First-principles data

4H-SiC (space group P6₃mc, hexagonal), pair made of B on the C site and Cl on the C site (BC–ClC), 4H, q = -2, C site with 4 Si at 1.88–1.90 Å and C site with 4 Si at 1.89 Å | r²SCAN (remark: such values missed their lab check) | C 1s binding energy shift relative to defect-free bulk in the initial-state approximation (single atom 4.7 Å from the defect centre) -0.60 eV | C 1s binding energy shift relative to defect-free bulk in the initial-state approximation (single atom 5.6 Å from the defect centre) -0.71 eV